bare Cu(110), ordered monolayer of the amine C4H11N (R-NH2 → RNH2*, R = butyl), 4.46 molecules per nm², 2 per cell by rev-vdW-DF2 (remark: not checked against measurements) -> work function of the bare surface 4.72 eV
clean Pt(111), ordered monolayer of the carboxylic acid C19H38O2 (R-COOH → RCOO* + ½ H2, R = octadecyl), coverage 3.75 molecules nm⁻², 1 per surface cell by optB88-vdW on rev-vdW-DF2 geometries (remark: not checked against measurements; noisy by about 0.05 eV) -> work function of the bare surface 6.00 eV